Calculated properties

| Formula | Space group | System | observed | Method | Remark | Heat of formation [eV per atom] |
|---|---|---|---|---|---|---|
| BaSrPb2O6 | Imm2 | - | - | LAK | - | -1.99 |
| In$_{3}$Ga$_{3}$Al$_{2}$P$_{8}$ | C2 | - | - | PET-OMat-S (machine-learned potential) | - | -0.39 |
| Al$_{2}$NP | P3m1 | - | - | r2SCAN | - | -0.84 |
| W4Te3S5 | - | sheet | - | RPBE | doubtful: it includes the strain energy of another functional's geometry | -0.44 |
| Hf2ZrTiO8 | I-4 | - | - | MACE-MPA-0 (machine-learned potential) | - | -3.51 |
| NaZnAs | P4/nmm | - | - | PET-OMAD-S+D3(BJ) (machine-learned potential) | - | -0.40 |
| WMoSe$_{3}$Te | C2/m | - | - | SevenNet-l3i5+D3(BJ) (machine-learned potential) | - | -0.52 |
| SnSi$_{7}$C$_{8}$ | Cm | - | - | PET-OMAD-S (machine-learned potential) | - | -0.08 |
| ErVO$_{4}$ | I4$_{1}$/amd | - | - | r2SCAN | doubtful: it includes the strain energy of another functional's geometry | -3.11 |
| Bi$_{3}$SbS$_{2}$Te$_{4}$ | Cm | - | - | PET-OMat-S (machine-learned potential) | doubtful: it relaxed to a cell whose proportions differ from the given one's by over 8% | -0.23 |
| SnSi$_{5}$Ge$_{5}$C | Pm | - | - | PET-MAD-S 1.6 (machine-learned potential) | - | 0.20 |
| Sc$_{4}$O$_{3}$Se$_{2}$S | C2 | - | - | MACE-MPA-0 (machine-learned potential) | - | -2.44 |
| TlTaS$_{3}$ | Pnma | - | - | r2SCAN | - | -0.96 |
| Ti2SnGeO8 | Immm | - | - | MACE-MPA-0 (machine-learned potential) | - | -2.47 |
| SiSeS | Ima2 | - | - | LDA | doubtful: it includes the strain energy of another functional's geometry | -0.54 |
| Ga$_{3}$Bi$_{3}$Al$_{2}$O$_{12}$ | R3 | - | - | r2SCAN | doubtful: it includes the strain energy of another functional's geometry | -2.02 |
| YHfC4 | Pmmm | - | - | PET-OMat-S (machine-learned potential) | - | 0.25 |
| SnGeCSi$_{2}$ | Cm | - | - | r2SCAN | - | 0.39 |
| GeSb2Te4 | R-3m | - | formation enthalpy = -79.14 kJ/mol (layered tetradymite-like, 298 K, silver-saturated, extrapolated from 455-505 K, EMF of galvanic cells) | PBEsol | - | -0.01 |
| NbSSe | R3m | sheet, 1 layer | - | MACE-MPA-0 (machine-learned potential) | doubtful: it includes the strain energy of another functional's geometry | -0.94 |
| CsSrBrCl2 | P4mm | - | - | PBEsol+SOC | doubtful: it includes the strain energy of another functional's geometry | -2.26 |
| MgZn$_{2}$O$_{3}$ | Cm | - | - | SevenNet-0 (machine-learned potential) | - | -1.87 |
| V10B4PbSi | I422 | - | - | LDA | doubtful: it includes the strain energy of another functional's geometry | -0.47 |
| Nb8FeCoSi2 | P422 | - | - | PBE | - | -0.34 |